We ran PBEsol on Rh2Cu3 in I4/mmm, no. 139 (remark: without LO-TO splitting) and found that its highest zone-center phonon is 254 cm⁻¹.
When Bi2O2Se in I4/mmm is calculated with HSE06, the theoretical band gap is 1.19 eV.
We ran PET-OMAD-S+D3(BJ) (machine-learned potential) on Rb2AuAs in Cmcm and found that its lowest optical phonon at the zone centre (negative if imaginary) is 49.41 cm⁻¹.
When BSi2As in I-42d, no. 122 (+0.5% equibiaxial strain in (100)) is calculated with r2SCAN, the volume is 16.3 Å³ per atom.